{"formula": "Ca₂CdSe₄Zn", "sg": "R3m", "xc": "r²SCAN", "direction-averaged optical dielectric constant": 5.011, "isotropically averaged refractive index n(λ → ∞)": 2.239}
{"formula": "FrBaF3", "sg": "R3c", "xc": "GGA-PBEsol", "direction-averaged optical dielectric constant": 2.403, "isotropically averaged refractive index n(λ → ∞)": 1.550, "extraordinary minus ordinary refractive index": -0.010}
{"formula": "I₃KRb₂", "sg": "P3̄m1", "xc": "HLE16", "direction-averaged optical dielectric constant": 2.215, "isotropically averaged refractive index n(λ → ∞)": 1.488, "extraordinary minus ordinary refractive index": 0.002}
{"formula": "KPSn", "sg": "P3m1", "xc": "GGA-PBEsol", "remark": "doubtful", "direction-averaged optical dielectric constant": 9.209, "isotropically averaged refractive index n(λ → ∞)": 3.035}
{"formula": "CdCu₂S₃SeSi", "sg": "Cm", "xc": "AK13", "direction-averaged optical dielectric constant": 6.328, "isotropically averaged refractive index n(λ → ∞)": 2.516}
{"formula": "CaF₆Ge", "sg": "R3̄", "xc": "GGA-PBEsol", "direction-averaged optical dielectric constant": 2.009, "isotropically averaged refractive index n(λ → ∞)": 1.417, "extraordinary minus ordinary refractive index": 0.005}
{"formula": "Ba₂BrCl₃H₂", "sg": "Pm", "xc": "N12", "direction-averaged optical dielectric constant": 3.000, "isotropically averaged refractive index n(λ → ∞)": 1.732}
{"formula": "B₂BaCaO₆Sr", "sg": "Cm", "xc": "LDA", "direction-averaged optical dielectric constant": 3.365, "isotropically averaged refractive index n(λ → ∞)": 1.834}
{"formula": "bismuth orthoniobate (BiNbO₄)", "sg": "Cmc2₁", "xc": "r2SCAN+D3(BJ)", "direction-averaged optical dielectric constant": 5.902, "isotropically averaged refractive index n(λ → ∞)": 2.429}
{"formula": "LiNa₂S₃", "sg": "Cm", "xc": "AK13", "direction-averaged optical dielectric constant": 2.980, "isotropically averaged refractive index n(λ → ∞)": 1.726}
{"formula": "half-Heusler NbIrGe", "sg": "F-43m", "xc": "GGA-PBEsol", "remark": "doubtful", "direction-averaged optical dielectric constant": 21.58, "isotropically averaged refractive index n(λ → ∞)": 4.646}
{"formula": "CLiSc", "sg": "F4̄3m", "case": "+1% axial strain in the [111] direction", "xc": "GGA-PBEsol", "remark": "doubtful", "direction-averaged optical dielectric constant": 11.51, "isotropically averaged refractive index n(λ → ∞)": 3.393}
{"formula": "MgO₂Zn", "sg": "Pmmn", "xc": "r2SCAN+D3(BJ)-ATM", "direction-averaged optical dielectric constant": 3.745, "isotropically averaged refractive index n(λ → ∞)": 1.935}
{"formula": "Ca₂LiPSe", "sg": "P4/mmm", "case": "(001)-plane biaxial strain: -4.5%, cell clamped out of plane", "xc": "GGA-PBEsol", "remark": "doubtful", "direction-averaged optical dielectric constant": 7.439, "isotropically averaged refractive index n(λ → ∞)": 2.728}
{"formula": "RbCdIrBr4Cl2", "sg": "C2", "case": "+3.6% biaxial strain in the (100) plane", "xc": "r²SCAN", "direction-averaged optical dielectric constant": 3.213, "isotropically averaged refractive index n(λ → ∞)": 1.792}
{"formula": "AgO₂Sr", "sg": "C2/m", "xc": "r²SCAN", "remark": "doubtful", "direction-averaged optical dielectric constant": 9.105, "isotropically averaged refractive index n(λ → ∞)": 3.017}
{"formula": "FLuSe", "sg": "P4/nmm", "xc": "GGA-PBEsol", "remark": "doubtful", "direction-averaged optical dielectric constant": 7.226, "isotropically averaged refractive index n(λ → ∞)": 2.688}
{"formula": "Ag₃NaSe₄Zr", "sg": "P4̄3m", "case": "ε_biax = +1% in the (111) plane", "xc": "r2SCAN+D3(BJ)-ATM", "direction-averaged optical dielectric constant": 5.200, "isotropically averaged refractive index n(λ → ∞)": 2.280}
{"formula": "AgAt₄In", "sg": "I4̄", "case": "(001)-plane biaxial strain: +1.6%, cell clamped out of plane", "xc": "r2SCAN+D4", "direction-averaged optical dielectric constant": 4.777, "isotropically averaged refractive index n(λ → ∞)": 2.186}
{"formula": "Ca₄Cs₂KRbSb₄", "sg": "I4mm", "xc": "GGA-PBEsol", "direction-averaged optical dielectric constant": 6.367, "isotropically averaged refractive index n(λ → ∞)": 2.523}
{"formula": "BaSr3AsSbBr2", "sg": "Pm", "xc": "GGA-PBEsol", "remark": "doubtful", "direction-averaged optical dielectric constant": 6.527, "isotropically averaged refractive index n(λ → ∞)": 2.555}
{"formula": "Al₄As₈Ga₃In", "sg": "R3m", "case": "using the InGa₃Al₄P₈ cell parameters", "xc": "GGA-PBEsol", "remark": "doubtful", "direction-averaged optical dielectric constant": 10.53, "isotropically averaged refractive index n(λ → ∞)": 3.245}
{"formula": "Br₂Cl₂Cs₂Sn", "sg": "I4/mmm", "xc": "GGA-PBEsol", "direction-averaged optical dielectric constant": 4.174, "isotropically averaged refractive index n(λ → ∞)": 2.043}
{"formula": "Ba₄O₈Sr₂Zr", "sg": "I4/mmm", "xc": "r²SCAN", "direction-averaged optical dielectric constant": 3.586, "isotropically averaged refractive index n(λ → ∞)": 1.894, "extraordinary minus ordinary refractive index": 0.002}
{"formula": "SrZrF6", "sg": "Fm-3m", "xc": "AM05", "direction-averaged optical dielectric constant": 1.905, "isotropically averaged refractive index n(λ → ∞)": 1.380, "extraordinary minus ordinary refractive index": 0.000}
{"formula": "LaSe₆Tl₃Y₂", "sg": "C2/m", "xc": "GGA-PBEsol", "direction-averaged optical dielectric constant": 8.496, "isotropically averaged refractive index n(λ → ∞)": 2.915}
{"formula": "F₂INbO₄", "sg": "P1", "xc": "r2SCAN+D3(BJ)", "direction-averaged optical dielectric constant": 3.686, "isotropically averaged refractive index n(λ → ∞)": 1.920}
{"formula": "BiCl₆MgTl", "sg": "P312", "case": "ε_biax = -1.2% in the (112̄0) plane", "xc": "N12", "direction-averaged optical dielectric constant": 3.309, "isotropically averaged refractive index n(λ → ∞)": 1.819}
{"formula": "BrCl₅Na₂Th", "sg": "Cm", "xc": "r2SCAN+D3(BJ)-ATM", "direction-averaged optical dielectric constant": 2.676, "isotropically averaged refractive index n(λ → ∞)": 1.636}
{"formula": "Ca₆HfSe₈", "sg": "Fm3̄m", "xc": "GGA-PBEsol", "direction-averaged optical dielectric constant": 6.042, "isotropically averaged refractive index n(λ → ∞)": 2.458, "extraordinary minus ordinary refractive index": 0.000}
{"formula": "CsF₆KZr", "sg": "P312", "case": "ε_biax = -4.5% in the (101̄0) plane", "xc": "GGA-PBEsol", "direction-averaged optical dielectric constant": 2.001, "isotropically averaged refractive index n(λ → ∞)": 1.415}
{"formula": "Li2Al2Te3Se", "sg": "C2", "xc": "GGA-PBEsol", "direction-averaged optical dielectric constant": 6.087, "isotropically averaged refractive index n(λ → ∞)": 2.467}